Within SCAN, tetragonal CoNi₂Ga [P4/mmm, no. 123] (remark: doubtful: it includes the strain energy of another functional's geometry) is found to have an excess enthalpy over a mechanical mixture of Pm-3m Co₃Ga and Pm-3m Ni₃Ga of -30.17 meV atom⁻¹.

Within SCAN, Co2NiGa [P4/mmm] (remark: doubtful: it includes the strain energy of another functional's geometry) is found to have an excess enthalpy over a mechanical mixture of Pm-3m Co₃Ga and Pm-3m Ni₃Ga of -18.47 meV atom⁻¹.